DFT results

Crystal & Space group & Case & Functional & Remark & (+1/-1) thermodynamic transition level above the valence band edge [eV] & (+1/-1) thermodynamic transition level below the conduction band edge [eV] \\
\hline
rhombohedral Sb$_2$Te$_2$S & R-3m, no. 166 & Te on the Sb site & r2SCAN+rVV10 with HSE06 band edges & further charges may be stable & 0.40 & 0.06 \\